{"compound": "Hg1 Pb1 S4 Zr1", "space_group": "I-4", "method": "HSE06", "volume [Å³/atom]": 26.6}
{"compound": "NdOBr (neodymium oxybromide)", "space_group": "R-3m", "method": "r²SCAN+rVV10", "formation energy [eV/atom]": -3.14}
{"compound": "N1 Nb2 P1", "space_group": "P6_3/mmc", "method": "r²SCAN", "volume [Å³/atom]": 13.5}
{"compound": "Br2 Cl2 Ge1 Pb1", "space_group": "Pm", "method": "r²SCAN, of the electrons alone, at long wavelengths", "refractive index": 2.113, "birefringence": 0.179}
{"compound": "LiAlF4 (lithium tetrafluoroaluminate)", "space_group": "C222_1", "method": "r²SCAN", "formation energy [eV/atom]": -3.63}
{"compound": "CsSnBr3", "space_group": "P4/mbm", "method": "r²SCAN+rVV10", "formation energy [eV/atom]": -1.35}
{"compound": "Bi2ThO5", "space_group": "C2/m", "method": "r²SCAN", "volume [Å³/atom]": 16.5}
{"compound": "K3Cu3As2", "space_group": "R-3m", "method": "r²SCAN", "magnetic moment [μB/atom]": 0.00}
{"compound": "Mg1 N4 Th2 Zn1", "space_group": "Pmma", "method": "r²SCAN", "calculated band gap [eV]": 0.64}
{"compound": "N4 Na1 Sc1 Ti2", "space_group": "R-3m", "method": "r²SCAN", "volume [Å³/atom]": 10.8}
{"compound": "C8 Cl5 Mg4 Na13 O24", "space_group": "F23", "method": "r²SCAN, of the electrons alone, at long wavelengths", "refractive index": 1.543, "birefringence": 0.000}
{"compound": "Al1 La1 O6 Te1", "space_group": "P312", "method": "r²SCAN", "formation energy [eV/atom]": -2.59}